wurtzite ZnO in P63mc, Te on O's site, net spin 0 μB at charge +4 and 1 μB at charge +3, in a metastable form at charge +3
functional: r2SCAN
remark: the same atoms are lower as another defect; one charge is never the lowest (negative U); an unsure charge correction; one charge would lose its carrier to a band
generalized coordinate change ΔQ, charge states +4/+3: 8.53 amu^½ Å
max. atomic displacement, +4/+3: 0.81 angstrom

alpha-quartz germania, nearest-neighbor Si_Ge–Al_Ge pair, charge +1, spin 1, about C1 symmetry, nucleus: O with 1 Si at 1.60 Å and 1 Ge at 1.76 Å, 5.33 Å from the atom with the most spin
functional: HSE06
principal component of A(¹⁷O) with the smallest absolute value: 5.11 MHz
¹⁷O principal hyperfine coupling constant (middle by magnitude): 5.17 MHz
¹⁷O principal hyperfine coupling constant (largest in magnitude): -14.7 MHz
core-polarization contribution to the ¹⁷O isotropic hyperfine coupling constant: 5.51 MHz

amorphous In-Ga-O with In:Ga = 3:1, Ga atom (bonded to 4 O at 1.82 to 1.89 Å) (the higher in coupling of 2 such), defect-free, quenched sample 6
functional: HSE06 on r2SCAN geometries
remark: such values missed their lab check; a learned potential made the glass; the sign means little, as η is near 1
C_Q(⁷¹Ga): 25.9 MHz

monoclinic zirconium dioxide, nearest-neighbor Sc_Zr–Ga_Zr pair, charge -1, spin 1/2, about C1 symmetry, nucleus: O with 1 Ga at 2.11 Å, 1 Zr at 2.28 Å and 1 Sc at 2.29 Å, with the most spin
functional: r2SCAN on HSE06 geometries
remark: this charge is never the stable one; in a test radical the isotropic part was over 25% off the all-electron value
¹⁷O isotropic hyperfine coupling constant: -97.7 MHz
axial component of the ¹⁷O hyperfine tensor, (A∥ − A_iso)/2: -123 MHz

wurtzite AlN with Hf on 6.25% of the cation sites and compensating vacancies on 2.08% of the cation sites, (0001) film at -2% biaxial strain, one quasi-random Al44Hf3N48 cell, uniform polarization reversal through the layered hexagonal structure
functional: r2SCAN
remark: not checked against measurements
polarization switching barrier: 501.4 meV per formula unit
total energy change on polarization reversal with the dopant configuration frozen: 3.3 meV per formula unit
spontaneous polarization Ps (half the switched charge along c): 137.8 μC/cm²

hydroxylated α-cristobalite SiO2(101) (single silanols, 4.9 OH/nm²), N atom (in C6H18N3Zr; bonded to 2 C and Zr; one of 2 alike) of the adsorbed product of the step O-Zr(NEtMe)3* + NH3 → O-Zr(NH2)(NEtMe)2* + HNEtMe (earlier: Zr(NEtMe)4 binds at O-H and loses NEtMe as HNEtMe), coverage 0.61 per nm²
functional: HSE06 ΔSCF on r2SCAN+rVV10 geometries
remark: not checked against measurements; the product may have lower forms
N 1s binding energy shift relative to N bonded to 2 C and Zr in gas-phase TEMAZ: 0.21 eV

reaction Si3H8* → SiH3SiH2SiH2* + H* on Si-terminated MnP-type RhSi(011) (axes b < a < c) precovered with 4.4 PF3 per nm², 1.58 nm² cell
functional: harmonic transition-state theory on rev-vdW-DF2
remark: this method missed its lab check on clean surfaces' barriers; it may split as it lands; the saddle has no imaginary mode on a rigid slab
log10(kf/s⁻¹) at 200 °C: 10.6
log10(kf/s⁻¹) at 300 °C: 10.6
log10(kf/s⁻¹) at 400 °C: 10.6

C in #227, substitutional Mn atom, charge 0, spin 1/2, about D2d symmetry, nucleus: C with 4 C at 1.54 Å, 3.57 Å from the atom with the most spin, mean of 2 alike
functional: PBEsol on HSE06 geometries
¹³C Fermi contact term a: 0.17 MHz
b(¹³C) (where A∥ = a + 2b): 0.51 MHz
N↑ − N↓ in the atom's Voronoi cell: 0.000 electrons

corundum (aluminum oxide), nearest-neighbor Zn_Al–Si_Al pair, in its lowest form at each charge
functional: HSE06
remark: not checked against measurements
Ω_rel at q = 0: 1.9 Å³
strain derivative of the formation energy in charge state 0 under tensile biaxial strain in the (001) plane: -52 meV/%
dE_f/dε (uniaxial stress ∥ [100], tensile ε > 0, q = 0): -18 meV/%

Sn at the (11-24)[1-100] symmetric tilt grain boundary in hcp Ru, substituting for Ru, 1.55 solute atoms per nm²
functional: r2SCAN + Landauer transport
remark: this method missed its lab check on pure metals' clean boundaries; may not be converged
ΔγGB (specific resistance change from the clean GB): -0.049 fΩ m²
specific resistance (resistance × area): 0.694 fΩ m²
R̄: 55.1 %
ballistic Landauer conductance per unit area: 0.7933 ×10¹⁵ S/m²

adsorbate-free θ-phase TaN(0001) with Ta as the top layer, ordered monolayer of the thiol C6H6S (R-SH → RS* + ½ H2, R = phenyl), 3.84 molecules per nm², 2 per cell
functional: rev-vdW-DF2
remark: not checked against measurements; the uncoated surface has a lower, rebuilt form; a ring has leant over, and binds through its carbons
SAM formation energy per molecule vs the unfunctionalized surface and gas-phase precursor (negative if exothermic): -3.83 eV
ΔE_rxn per unit area (vs uncoated surface + gas, negative if exothermic): -14.7 eV/nm²

cyclo[CH2CH2CH2CH2CH2CH2CH2CH2] adsorbed on Pt(111)
functional: rev-vdW-DF2
remark: this method missed its lab check
adsorption energy E_ads (negative = bound): -0.84 eV
formation energy referenced to gas-phase CH4 and H2: 4.62 eV

gaseous TiCl2(NEtMe), name: dichloro(ethylmethylamido)titanium
functional: binary-encounter-Bethe (BEB) theory on G0W0 levels//ωB97X-D3(BJ)
remark: not checked against measurements
Maxwellian electron-impact ionization rate coefficient at Te = 2 eV: 5.2e-16 m³/s
Maxwellian electron-impact ionization rate coefficient at Te = 3 eV: 4.4e-15 m³/s
Maxwellian electron-impact ionization rate coefficient at Te = 5 eV: 2.9e-14 m³/s
Maxwellian electron-impact ionization rate coefficient at Te = 10 eV: 1.5e-13 m³/s

HCOOH* dissociation into HCO* and OH* on Rh(211) with 2.8 preadsorbed CH2CHCH2 per nm², 1.07 nm² cell
functional: RPBE//rev-vdW-DF2
remark: the layer rearranges into a higher form than its reference, and a lower one may exist; the reactant is unbound in this method, so this means little
energy barrier for the surface reaction from the adsorbed initial state: 0.80 eV

gaseous MoMeCl4, name: tetrachloro(methyl)molybdenum
functional: binary-encounter-Bethe (BEB) theory on G0W0 levels//ωB97X-D3(BJ)
remark: not checked against measurements
total electron ionization cross section at 10 eV: 0.0541 Å²
total electron ionization cross section at 12 eV: 0.529 Å²
total electron ionization cross section at 15 eV: 3.29 Å²
total electron ionization cross section at 20 eV: 8.80 Å²
total electron ionization cross section at 30 eV: 15.9 Å²
total electron ionization cross section at 50 eV: 21.2 Å²

uncovered (111) face of copper, surface Cu atom (bonded to 9 Cu, and to Sn of the adsorbate; level with the adsorbate-free surface's top heavy atom; one of 3 alike) beside reacted Sn(NMe2)4 (split into C6H18N3Sn (on Cu) and C2H6N (on Cu)), coverage 0.67 per nm²
functional: r2SCAN+rVV10
remark: other products may be lower
d_min(Cu–Cu): 2.47 angstrom
max. Cu-Cu bond distance: 2.58 angstrom
distance from surface Cu to the bonded Sn atom of the adsorbate: 2.68 angstrom